First-principles data

1. GaSb (space group P42/mnm): HISS mean atomic volume 30 Å³ per atom
2. SrZnAl2O5 (space group C2): DFT-r2SCAN ⟨dNN⟩ (Al site, 3-fold coordination) 1.766 Å